We ran PET-OMat-S (machine-learned potential) on RhTeS₂ in No. 12 (+0.8% isotropic strain within the (001) plane) and found that its lowest optical-branch frequency at the BZ center (negative for an imaginary mode) is 54.63 1/cm.
We ran PBEsol on Pd₆Au₂CdAg₃ in No. 107 and found that its lowest optical-branch frequency at the BZ center (negative for an imaginary mode) is 63.58 1/cm.
When FrRbTiCl₆ in No. 216 is calculated with PBEsol, the lowest optical-branch frequency at the BZ center (negative for an imaginary mode) is 41.27 1/cm, the direction-averaged optical dielectric constant is 3.332, the directionally averaged long-wavelength refractive index is 1.825 and the extraordinary minus ordinary refractive index is 0.000.
We ran rVV10 on Ti2Pt2S3Se5 in Pm (+2.25% uniaxial strain along [001], other dimensions held) and found that its lowest optical-branch frequency at the BZ center (negative for an imaginary mode) is -83.43 1/cm.
We ran r2SCAN on TaNbPd3 in Cmcm (on the lattice of TaNbAu3) and found that its lowest optical-branch frequency at the BZ center (negative for an imaginary mode) is 58.50 1/cm.
We ran r2SCAN on WMoSn in No. 139 (under an applied pressure of 4.5 GPa) and found that its lowest optical-branch frequency at the BZ center (negative for an imaginary mode) is 66.88 1/cm.
We ran HSE06 on Ta₂As in No. 189 and found that its lowest optical-branch frequency at the BZ center (negative for an imaginary mode) is -44.23 1/cm.
We ran rigid-ion Morse (force field) on triclinic CaGe₂O₅ (+1% isotropic strain within the (100) plane) and found that its lowest optical-branch frequency at the BZ center (negative for an imaginary mode) is 81.52 1/cm.
We ran rVV10 on Nb₃Te₂ in No. 139 (+2% biaxial (001) strain at constant perpendicular cell length) and found that its lowest optical-branch frequency at the BZ center (negative for an imaginary mode) is 44.52 1/cm.
When Y2In2AlN5 in R-3m is calculated with PET-OMAD-S (machine-learned potential), the lowest optical-branch frequency at the BZ center (negative for an imaginary mode) is 74.36 1/cm.
When WMoS₃Se in No. 156 is calculated with rev-vdW-DF2, the lowest optical-branch frequency at the BZ center (negative for an imaginary mode) is 27.97 1/cm.
We ran SevenNet-0 (machine-learned potential) on Ba4MgAl in P4/mmm (on the lattice of Ba4MgIn) and found that its lowest optical-branch frequency at the BZ center (negative for an imaginary mode) is 12.93 1/cm.
When silver tetrathiophosphate in No. 215 is calculated with LDA, the lowest optical-branch frequency at the BZ center (negative for an imaginary mode) is 20.83 1/cm.
When NbTa₂W₃ in No. 38 is calculated with PBEsol, the lowest optical-branch frequency at the BZ center (negative for an imaginary mode) is 119.0 1/cm, the λe-ph is 0.325 and the conduction-electron mean free path at 300 K is 12.23 nm.
When In₂Al₂N₃As in No. 6 (-1% isotropic strain within the (001) plane) is calculated with PBEsol, the lowest optical-branch frequency at the BZ center (negative for an imaginary mode) is 55.84 1/cm.
When Be₆ZnS₂Se₅ in No. 160 is calculated with r2SCAN, the lowest optical-branch frequency at the BZ center (negative for an imaginary mode) is 45.41 1/cm.
We ran r2SCAN on MgY₂HfO₆ in No. 148 and found that its lowest optical-branch frequency at the BZ center (negative for an imaginary mode) is 119.4 1/cm.
We ran GFN1-xTB (tight binding) on GaAl3P3N in Amm2 and found that its lowest optical-branch frequency at the BZ center (negative for an imaginary mode) is 79.50 1/cm.
When Rh₂Cu₃ in No. 166 (+1.5% isotropic strain within the (0001) plane) is calculated with PET-MAD-S 1.6 (machine-learned potential), the lowest optical-branch frequency at the BZ center (negative for an imaginary mode) is 75.85 1/cm.
When MgLi₅ in No. 189 (in the MgSn₅ lattice) is calculated with r2SCAN, the lowest optical-branch frequency at the BZ center (negative for an imaginary mode) is 106.5 1/cm.
When InGa6P5As2 in R3m (-2.25% uniaxial strain along [11-20], other dimensions held) is calculated with PET-OMat-S (machine-learned potential), the lowest optical-branch frequency at the BZ center (negative for an imaginary mode) is 31.61 1/cm.
When Li2MgHgBi2 in P-4m2 is calculated with PET-OMAD-S (machine-learned potential), the lowest optical-branch frequency at the BZ center (negative for an imaginary mode) is 24.39 1/cm.
We ran HSE06 on HfPt₂Au in No. 139 (+1% isotropic strain within the (001) plane) and found that its lowest optical-branch frequency at the BZ center (negative for an imaginary mode) is 110.2 1/cm.
We ran MACE-MPA-0+D3(BJ) (machine-learned potential) on Be₂LiGaSe₄ in No. 121 and found that its lowest optical-branch frequency at the BZ center (negative for an imaginary mode) is 99.88 1/cm.